First-principles data

When Ta segregated at the Σ9 (114)[1-10] symmetric tilt grain boundary in bcc Mo (X_Mo substitutional at the GB, distance to GB plane 3.6 Å, one X atom per 0.84 nm²) is calculated with r²SCAN (remark: this method missed its lab check), the segregation energy relative to a substitutional site in bulk Mo (negative = favorable segregation) is 0.11 eV.